Computed values

carbon on the oxygen site near the interface of a-SiO2 on a-InGaZnO4, 2.2 Å from interface 2 on the amorphous InGaZnO4 side
functional: HISS
remark: one site in one model; a metastable level in HSE06; includes a wider rearrangement of the stack; an unsure charge correction; the same calculation in HSE06 missed its lab check
transition level above valence band of amorphous InGaZnO4 (+3/+2): 1.67 eV